1. HfN (Fm-3m), free-standing 2.25 nm thick (100) film, 10 atomic layers, 300 K, current along [011]: DFT (r2SCAN) (remark: not checked against measurements) ballistic conductance per width (Fermi level shifted by -0.2 eV) 28.6 G₀/nm, ballistic conductance per width (Fermi level shifted by -0.1 eV) 28.6 G₀/nm, ballistic conductance per width (Fermi level shifted by +0.1 eV) 30.8 G₀/nm, ballistic conductance per width (Fermi level shifted by +0.2 eV) 30.4 G₀/nm
2. Si₃H₈* dissociation into SiH₃SiHSiH₃* and H* on Si-terminated NbSi₂(101̄2) with 9.1 preadsorbed Cl atoms per nm², in-plane cell area 1.53 nm²: harmonic transition-state theory on r²SCAN+rVV10//rev-vdW-DF2 (remark: the same calculation in rev-vdW-DF2 missed its lab check on clean surfaces' barriers; the surface itself rearranges; the layer rearranges into a lower form than its reference; the layer rearranges into a higher form than its reference, and a lower one may exist; the layer has a lower arrangement that the search missed; the barrier may be too high, as the path starts above the reactants' lowest state; the search may have missed a lower arrangement of the layer; may include a further rebuilding of the surface) log10 of the backward rate constant in s⁻¹ (300 °C, per site at unit coverages) -3.8
3. CH₃OH(ads) → CH₃(ads) + OH(ads) on Mo₅Si₃(110) with Si termination: RPBE//rev-vdW-DF2 (remark: not checked against measurements) reaction energy (each species adsorbed separately) -1.35 eV
4. amorphous Ga-Zn-O with Ga:Zn = 1:5, Zn atom (bonded to 4 O; 3.85 Å from the defect) at an O vacancy (charge +2; the missing O was bonded to 1 Ga and 2 Zn; nearest metals Ga at 2.4 Å, Zn at 2.7 Å, Zn at 2.7 Å, Zn at 2.7 Å and Zn at 2.8 Å): HSE06 on r²SCAN geometries (remark: such values missed their lab check; a learned potential made the glass) quadrupole coupling C_Q of ⁶⁷Zn -17.2 MHz
5. rearranged form of fluorinated monoclinic HfO2(-111), with F, then modified (O replaced by 2 F: 4.6 per nm²), recoil ejection of HfF4 from the surface, kick along the outward normal to the group HfF4 as a whole with ligands that it shared with its neighbours, which has 2 Hf-F and 2 F-Hf bonds to the surface and whose Hf lies 1.26 Å below the highest atom, 1.31 nm² cell at 0 K, one trajectory after a recoil of 4.253 eV: r²SCAN molecular dynamics (remark: may be off, as the trajectory didn't conserve energy well) kinetic energy of the HfF4 along the normal (at 467.03 fs) 0.28 eV, kinetic energy of the HfF4 along the normal (at 578.03 fs) 0.25 eV, kinetic energy of the HfF4 along the normal (at 695.02 fs) 0.22 eV
6. the reaction SiFCH3* → SiCH3* + F* on Si-terminated C49-TiSi2(021) (axes a < c < b): rev-vdW-DF2 (remark: this method missed its lab check) activation barrier from the adsorbed reactant 0.57 eV
7. Ir atom inserted into amorphous CaMgSi₂O₆, Fermi energy at midgap: HSE06 on r²SCAN geometries (remark: not checked against measurements; a learned potential made the glass) most stable charge state 1 e
8. HfZrO4 (P-1), Ce on Zr's site, an ordered alloy: hybrid DFT (HSE06) (remark: a further charge may be stable; not checked against measurements) highest stable charge 0.00 e, lowest stable charge -1 e
9. the reaction Ru(CH2CHCHCH2)(PhEt)* → Ru(CH2CHCHCH2)* + PhEt* on Ru(0001) precovered with 7.5 O per nm², 1.59 nm² cell, PhEt: ethylbenzene: RPBE//rev-vdW-DF2 (remark: an adsorbate's ring lies on the surface, and has nearly left its metal; an adsorbed state may be short-lived; the saddle is mainly another motion than the bond's breaking; the reactant is unbound in this method, so this means little) activation barrier from the adsorbed reactant 0.10 eV
10. an extra Rh atom in hydrogenated amorphous carbon (a-C:H) with 36% H, charge 0, mean over cells: DFT (r2SCAN) (remark: not checked against measurements; the glass is a bond-switching model) barrier to migrate 10 Å from its lowest site 2.51 eV
11. the gas-phase protolysis TiH2Cl2 + H2 → TiH3Cl + HCl: collision-limit rate theory on ωB97M-V//ωB97X-D3(BJ) (remark: this method missed its lab check on rates; no saddle was found, and the real rate may be far lower) log10 of an upper bound on the reaction probability per collision (100 °C, high-pressure limit) -26.1, log10 of an upper bound on the reaction probability per collision (200 °C, high-pressure limit) -20.5, log10 of an upper bound on the reaction probability per collision (300 °C, high-pressure limit) -16.9, log10 of an upper bound on the reaction probability per collision (400 °C, high-pressure limit) -14.3
12. amorphous In-Ga-Zn oxide (In:Ga:Zn = 2:3:1), O atom (neighbours Ga at 1.87 Å (which has 4 O), In at 2.20 Å (6 O), Zn at 2.22 Å (5 O), In at 2.24 Å (6 O)), defect-free, quenched sample 7: r²SCAN ΔSCF (remark: not checked against measurements; a learned potential made the glass) core-level O 1s binding-energy shift (relative to its element's mean in the defect-free film) -0.12 eV
13. cubic yttrium(III) oxide (Ia3̄), Fe-for-Y substitution (Fe_Y), charge 0, spin 5/2, on the Y site with 6 O at a mean 2.28 Å, about S6 symmetry, nucleus: Y with 6 O at 2.25 to 2.32 Å, 3.44 Å from the atom with the most spin, mean of 6 alike: PBEsol on HSE06 geometries (remark: hardly checked against measurements for such a metal; the isotropic part lacks core polarization) isotropic ⁸⁹Y hyperfine coupling a -1.10 MHz, axial ⁸⁹Y hyperfine coupling b (A∥ = a + 2b) -0.16 MHz
14. amorphous CoSi, melt-quenched, begun with parallel moments: LDA on PBEsol geometries (remark: a learned potential made the glass) density of states at the Fermi level 0.56 states/(eV atom), energy above the P213 crystal 0.273 eV/atom
15. Pt at the Σ3 symmetric tilt boundary with (112) boundary plane and [11̄0] tilt axis in fcc Rh, 1 solute atom per 0.71 nm²: RPBE (remark: the same calculation in r2SCAN missed its lab check) segregation energy from a substitutional site in bulk Rh (negative if bound) (most stable site) -0.10 eV
16. In-Ga-Zn oxide (amorphous, 4:1:1 metal atomic ratio), O atom (bonded to 4 In at 2.15 to 2.18 Å), quenched structure 6, no defects: LAK on r²SCAN geometries (remark: such values missed their lab check; a learned potential made the glass) quadrupole coupling C_Q of ¹⁷O 2.23 MHz
17. gaseous NtBu, name: tert-butylnitrene: G0W0@ωB97X-D3(BJ)//ωB97X-D3(BJ) (remark: not checked against measurements) binding energy of occupied level 7 (counted from the highest, with levels of like energy grouped) 14.3 eV, binding energy of occupied level 8 (counted from the highest, with levels of like energy grouped) 15.0 eV, binding energy of occupied level 9 (counted from the highest, with levels of like energy grouped) 15.5 eV, binding energy of occupied level 10 (counted from the highest, with levels of like energy grouped) 15.8 eV, binding energy of occupied level 11 (counted from the highest, with levels of like energy grouped) 17.4 eV, binding energy of occupied level 12 (counted from the highest, with levels of like energy grouped) 18.0 eV
18. interstitial O at the Σ5 (210)[001] symmetric tilt grain boundary in rock-salt TiN, 1 solute atom per 0.80 nm²: DFT (r2SCAN) (remark: not checked against measurements) segregation energy from an interstitial site in bulk TiN (negative if bound) (most stable site) -5.43 eV
19. wurtzite AlN alloyed with Mg and Ge at 4.17% and 4.17% of the cation sites, respectively, unstressed, one Al₄₄Mg₂Ge₂N₄₈ SQS, uniform polarity inversion across the flat-layer hexagonal state: DFT (r2SCAN) (remark: not checked against measurements) switching barrier 242.7 meV per formula unit, energy of the reversed state relative to the start, with the dopants left in place 1.4 meV per formula unit, spontaneous polarization (half the charge switched along c) 134.2 μC/cm²
20. Ni3Si (Pm-3m), Cl trapped at a vacancy of Si, Cl next to 12 Ni: r²SCAN+rVV10 on rescaled r²SCAN geometries (remark: not checked against measurements; the small cell strains the interstitial, raising its energy) binding energy of interstitial Cl to the vacancy (positive if they attract, without zero-point energy) 5.96 eV, binding energy of interstitial Cl to the vacancy (positive if they attract, with zero-point energy from r2SCAN) 6.00 eV
21. cleavage of the Ge–O bond by H₃PO₄ in water for the Ge(OH)₃-OSiH₃ cluster model of oxidized SiGe, 2 additional explicit H₂O, etchant at 1 mol L⁻¹, alternative pathway (associative) rather than the lowest found: ωB97M-V/C-PCM//B3LYP-D4 (remark: this method missed its lab check) Gibbs energy barrier at 25 °C (largest rise from the reactants or any minimum reached first) 55.8 kJ/mol
22. an In dangling bond (backed by two P and one O) near the interface of Al2O3 on In-terminated InP(001), 0.4 Å into the InP from interface 2, the lower cation-terminated (001) face of InP against Al2O3, total charge 0, reaction: In-H + H′2 → In-H′ + HH′: r²SCAN + transition-state theory with a kT/h prefactor (remark: one path at one site in one model; not checked against measurements) log10 of the zero-point-corrected forward rate per second (at 125 °C) 5.1, log10 of the zero-point-corrected forward rate per second (at 400 °C) 8.6
23. GaSb (F-43m) with N on 3.12% of the Sb sites (5.5×10²⁰ cm⁻³), periodic array of neutral dopants, at the undoped r2SCAN+rVV10 lattice, no spin-orbit coupling: DFT (r2SCAN) (remark: not checked against measurements; the doped cell is a semimetal) energy of the conduction valley at L relative to the band edge (undoped host) 0.194 eV, energy of the conduction valley at 0.81 of the way from Γ to X relative to the band edge (undoped host) 0.557 eV
24. disilicon dinitride oxide (Cmc2₁), N-B pair (N_O–B_Si), charge +2, C1 symmetry, local vibrational mode: the highest of 2, shared by the defect's B and N: PBEsol at r²SCAN's lattice (remark: its lab check passed, but had no case like this; the ground state's spin is unsure) harmonic wavenumber 1455 cm-1
25. amorphous Ga-Zn oxide (Ga:Zn = 5:1), O atom (bonded to 2 Ga and 1 Zn at 1.83 to 1.99 Å), defect-free, quenched sample 4: r²SCAN with semicore states (remark: such values missed their lab check; a learned potential made the glass) quadrupole coupling C_Q of ¹⁷O 5.50 MHz
26. silicon–oxygen bond rupture by HF together with a second HF in water for the Si(OSiH₃)(CH₃)₂–OSiH₃ cluster representing a low-k organosilicate, 3 additional explicit water molecules, 1 M preassociated etchant, direct pathway without adduct formation: PBE0-D3(BJ)/SMD//B3LYP-D4 (remark: this method missed its lab check) Gibbs energy barrier at 25 °C (largest rise from the reactants or any minimum reached first) 82.9 kJ/mol, log10 of the Eyring rate per bond in s⁻¹ (25 °C, 1 mol/L of preassociated etchant) -1.7
27. a free-standing (101) film of 6 cation layers cut from tetragonal (P42/nmc) HfO2, indexed on a 3.6 × 3.6 × 5.2 Å cell, with 2 H2O taken up on each face, doped with 1 Si for Hf per 45 Å² cell, dopants in the outermost cation layer at the face with the lower vacuum level before doping: r²SCAN+rVV10 (remark: not checked against measurements; includes the doped film's leaving its phase) solution energy (taking up α-cristobalite and giving off monoclinic HfO2) 0.077 eV per Si
28. PH3 adsorbed on Al/Cu-terminated η2-CuAl(001) (axes b < c < a): rev-vdW-DF2 (remark: this method missed its lab check on binding energies) harmonic free energy of adsorption at 10 Pa (200 °C) 0.43 eV, harmonic free energy of adsorption at 10 Pa (300 °C) 0.64 eV, harmonic free energy of adsorption at 10 Pa (400 °C) 0.85 eV
29. HNMe2 adsorbed on hydroxylated monoclinic ZrO2(-111), with 2.3 terminal OH, 2.3 bridging OH and 2.3 H2O per nm², associative (non-dissociative) adsorption at 0.75 nm⁻²: rev-vdW-DF2//r²SCAN+rVV10 (remark: not checked against measurements) adsorption energy (negative if bound) -1.10 eV
30. fluorinated wurtzite ZnO(10-10), with 11.9 F per nm², ligand transfer F* + B(NMe2)3 → NMe2* + BF(NMe2)2, which hands NMe2 to a top Zn atom (originally bonded to 4 F and 1 O), 1.34 nm² cell: transition-state theory on rev-vdW-DF2//r²SCAN+rVV10 (remark: r2SCAN+rVV10 missed its lab check on barriers; a structure isn't fully relaxed; its electronic state is in doubt; other bonds change too; the path was followed in a higher electronic state; the surface is metastable, as it has a lower form) log10 of the rate constant of crossing the barrier in s⁻¹ (from the adsorbed state, 150 °C) -1.5, log10 of the rate constant of crossing the barrier in s⁻¹ (from the adsorbed state, 250 °C) 1.0, log10 of the rate constant of crossing the barrier in s⁻¹ (from the adsorbed state, 350 °C) 2.7
31. reaction of [TeO(C₂H₃O₂)(OH)₄]⁻ with C₂H₄O₂ in water to give [TeO(C₂H₃O₂)₂(OH)₃]⁻ and H₂O, ligand, in any protonation state: acetate: ωB97M-V/SMD//B3LYP-D4 with 12 explicit outer waters (remark: not checked against measurements, and ωB97M-V/SMD's mean absolute error on binding constants is 2.5 log units) log10 of the equilibrium constant at 25 °C -4.4, standard Gibbs energy of reaction at 25 °C 25.1 kJ/mol
32. shorted Hf₀.₅Zr₀.₅O₂ FeCAP (Pca21 phase, (001) orientation) with RuAl(110) on both sides, 8 cation planes thick, ordered alloy, CsCl-type RuAl strained to fit the film, abrupt single-domain model, polarization counted from cubic fluorite, with 1 O removed for each outermost cation at its top interface, polarized toward the top interface: r²SCAN+rVV10 (remark: not checked against measurements) out-of-plane zero-field polarization of the structure in the film's middle (counted from cubic fluorite) 42.7 μC/cm², electric displacement field in the film's middle 39.9 μC/cm², out-of-plane strain in the film's middle (relative to the bulk at the same in-plane lattice) 0.4 %, mean out-of-plane polar cation-anion offset in the bulk 0.29 Å